{"formula": "CH2N4", "sg": "P1", "xc": "PET-OMat-S+D3(BJ) (machine-learned potential)", "mean atomic volume [Å³ per atom]": 10.7}
{"formula": "TiCoNiAl", "sg": "F-43m", "xc": "HISS", "computed bandgap [eV]": 0.00}
{"formula": "Zr6CuP2", "sg": "P-62m", "xc": "PBEsol", "lowest optical-branch frequency at the BZ center (negative for an imaginary mode) [cm⁻¹]": 117.0}
{"formula": "K2AuCuSe2", "sg": "C2/m", "case": "biaxially strained by +1.5% in the (010) plane", "xc": "PBEsol", "total energy per atom referenced to zero strain [meV/atom]": 2.188, "mean in-plane stress (negative in compression) [GPa]": 0.793}
{"formula": "Mo7RhNi2", "sg": "P3m1", "xc": "LDA", "density of states within about 0.2 eV of the Fermi energy [states/eV per atom]": 1.017}
{"formula": "WMoCo2", "sg": "P4/mmm", "xc": "r2SCAN", "bulk modulus K [GPa]": 290}
{"formula": "HfIr5Sn4", "sg": "P4/mmm", "xc": "r2SCAN", "density ρ [g cm⁻³]": 15.51, "average nearest-neighbor distance [Å]": 2.837, "unit-cell edge length a [Å]": 3.063, "unit-cell parameter c [Å]": 18.42, "⟨d_NN⟩ (Sn site, 8-fold coordination) [Å]": 2.848}
{"formula": "ordered Sn0.5Si0.5O2", "sg": "P321", "xc": "r2SCAN", "mean atomic volume [Å³ per atom]": 19.3}